Computed values

According to hybrid DFT (HSE06), Pt substituting for Pd in PdAl (space group P213) (1 in 16) has a substitution energy of -0.41 eV.
At the DFT (PBEsol) level, the (110) face of MgBeSe2 (space group #122) (8.0-Å-thick slab) shows a calculated band gap of 3.01 eV.